First-principles data

C$_{2}$H$_{4}$ on hydroxylated monoclinic HfO$_{2}$(001) with 7.6 bridging OH per nm², molecularly adsorbed at 0.95 per nm²; HSE06-D3//r2SCAN+rVV10 (remark: not checked against measurements); ΔE$_{ads}$ (negative means binding) -0.45 eV
IrH(CO)$_{4}$ on O/Ir(111) at an O precoverage of 7.8 atoms/nm², cell cross-section 1.03 nm^2; optB88-vdW//rev-vdW-DF2 (remark: the same calculation in rev-vdW-DF2 missed its lab check on clean surfaces; the layer rearranges into a higher form than its reference, and a lower one may exist; an adsorbed state may be short-lived); binding energy to the surface (negative if bound) -0.99 eV
CH$_{4}$ adsorbed on fluorinated bixbyite Y$_{2}$O$_{3}$(111) with 9.3 F per nm², molecularly adsorbed at 0.52 per nm²; rev-vdW-DF2//r2SCAN+rVV10 (remark: not checked against measurements; one of several forms of this termination); ΔE$_{ads}$ (negative means binding) -0.15 eV
N$_{2}$H$_{4}$ on Cl/Rh(211) at an Cl precoverage of 5.6 atoms/nm², cell cross-section 1.07 nm^2; r2SCAN+rVV10//rev-vdW-DF2 (remark: the same calculation in rev-vdW-DF2 missed its lab check on clean surfaces; the slab's lower magnetic state isn't used); binding energy to the surface (negative if bound) -2.02 eV; change in E$_{ads}$ with respect to the pristine surface (positive = less strongly bound) -0.05 eV